Task: estimate the r2SCAN result for triclinic Na₂LaHgF₈ (space group P-1, No. 2).
Answer: mean Bader basin volume (Na) 8.4 Å³, mean Bader basin volume (La) 17.9 Å³, mean Bader basin volume (Hg) 16.0 Å³ and mean Bader basin volume (F) 15.1 Å³

Task: estimate the r2SCAN result for rhombohedral CaCeN₂ (space group R-3m, No. 166).
Answer: nearest neighbours (Ce–N) 2.42 Å and nearest neighbours (Ca–N) 2.60 Å

Q: What does r2SCAN give for orthorhombic Ba₂AgAu₂ (space group Immm, No. 71)?
A: The reflectance (450 nm) is 46 %, the reflectance (550 nm) is 53 %, the reflectance (633 nm) is 55 % and the reflectance (650 nm) is 56 %.

Task: estimate the r2SCAN result for orthorhombic SrCaAuGa (space group Amm2, No. 38).
Answer: interband ε2 (3 eV) 4.9 and interband ε2 (5 eV) 5.1

Task: estimate the r2SCAN result for tetragonal ScMgZrPd (space group P4mm, No. 99).
Answer: reflectance (450 nm) 60 %, reflectance (550 nm) 57 %, reflectance (633 nm) 62 % and reflectance (650 nm) 64 %

Q: What does HSE06 give for triclinic C₉H₉NO₂ (space group P-1, No. 2)?
A: The theoretical band gap is 4.0 eV.

Q: What does r2SCAN give for AgGa5Bi (space group P4/mmm)?
A: The formation energy is 0.1 eV/atom.

Task: estimate the r2SCAN result for triclinic Hf₂ON₂ (space group P1, No. 1).
Answer: theoretical least direct gap with spin-orbit coupling 2.55 eV

Task: estimate the r2SCAN result for rhombohedral ordered HfGa₀.₅Al₁.₅ (space group R-3m, No. 166).
Answer: states at the Fermi level 0.23 per eV per atom

Task: estimate the r2SCAN result for LaScMgZn (space group P4mm).
Answer: magnetisation 0.033 T and spin polarisation at Fermi level -31 %

Task: estimate the r2SCAN result for monoclinic LiSrRu₂O₈ (space group C2/m, No. 12).
Answer: magnetic moment 0.2 μB/atom

Q: What does r2SCAN give for orthorhombic La₂Co₂SnC (space group Immm, No. 71)?
A: The nearest neighbours (Co–C) is 1.75 Å, the nearest neighbours (Co–Sn) is 2.57 Å and the nearest neighbours (La–C) is 2.78 Å.